Calculated properties

| Compound | Symmetry | System | Functional | Relative volume change [%] |
|---|---|---|---|---|
| trigonal PbSi₃C₂Ge₂ | P3m1, #156 | under 2 GPa | rev-vdW-DF2 | -2.506 |
| trigonal SnPb₅Si₂ | P3m1, #156 | under 3 GPa | PBE | -7.695 |